Calculations on hafnium(IV) telluride (space group I4/mmm, No. 139) with r2SCAN+rVV10 yield a DOS within ~0.2 eV of E$_F$ of 1.007 states/eV per atom.